Calculated properties

Formula & Space group & System & Theory & Density of states N(E) averaged over approximately E$_{F}$ ± 0.2 eV [states/eV per atom] \\
\hline
CoPt$_{3}$Ni$_{2}$Si$_{3}$ (cobalt platinum nickel silicide) & Imm2, no. 44 & +1.5% uniaxial strain along [001], other dimensions held & HSE06 & 0.417 \\
La2Ni2SnSiAs2 & P4mm & -1% biaxial strain in the (001) plane & HISS+SOC & 0.388 \\